PBEsol gives the (110) surface of Nb3Ni2 [I4/mmm] (9.0 Å film) a density of states within about 0.2 eV of the Fermi energy of 1.154 states/eV per atom.
PBEsol gives BaIr2As2 [I4/mmm] a density of states within about 0.2 eV of the Fermi energy of 0.546 states/eV per atom, a Voigt–Reuss–Hill shear modulus of 46.40 GPa, an aggregate Young's modulus Y (VRH) of 120.0 GPa, an elastic modulus C11 of 199.9 GPa, an elastic modulus C12 of 86.78 GPa and an elastic modulus C13 of 59.05 GPa.
r2SCAN+D3(BJ)-ATM predicts that TiNbMo4Ru2 [R-3m] has a density of states within about 0.2 eV of the Fermi energy of 1.012 states/eV per atom.
HSE12s gives NbNi2Pt6 (100) [No. 12] (22.0 Å film) a density of states within about 0.2 eV of the Fermi energy of 0.602 states/eV per atom.